| Compound | Space group | Functional | Remark | Energy of mixing from Fe5Pt2Ni5 and Fe5Co2Ni5 in the C2/m structure [meV/atom] |
|---|---|---|---|---|
| Ni₅PtCoFe₅ | Cm | BEEF-vdW | doubtful: it includes the strain energy of another functional's geometry | -0.755 |